{"formula": "dizinc stannate (Zn2SnO4)", "sg": "Cmmm", "xc": "r2SCAN", "E_f [eV/atom]": -1.68}